Simulation summary

Compound, Symmetry, System, Functional, Electron affinity (EA) [eV]
MgP2SnS6, C2, "2D sheet, 2-layer", DFT (LDA), 4.1